First-principles data

## Ti5CoSb2 [I4/mcm], +3% biaxial strain in the (100) plane, other dimensions held
DFT (PBE) results
avg. NN distance r<sub>NN</sub>: 2.644 Å
distance from cobalt to the closest atom in its first coordination shell: 2.592 Å
d<sub>max</sub> from Co to its first coordination shell: 2.609 Å

## Hf2ZrSnSe8, sheet, +1% biaxial strain in its plane
DFT (PBEsol) results
avg. NN distance r<sub>NN</sub>: 2.674 Å
separation of the outermost nuclei along the surface normal: 3.142 Å
distance from zirconium to the closest atom in its first coordination shell: 2.689 Å
d<sub>max</sub> from Zr to its first coordination shell: 2.694 Å